Computed values

- V$_{3}$PN [Cmcm]: PBEsol bulk modulus B$_{0}$ 252 GPa
- Rb$_{4}$Pt$_{3}$S$_{5}$ [R$\bar{3}$]: r2SCAN bulk modulus B$_{0}$ 26 GPa